DFT results

When As2Ba4P [I-42d] is calculated with r2SCAN+rVV10, the volume magnetization μ0M is 0.028 T and the spin polarization ratio at the Fermi level is -36 %.